## SnGe (F-43m)
PW91 results
compression modulus: 46 GPa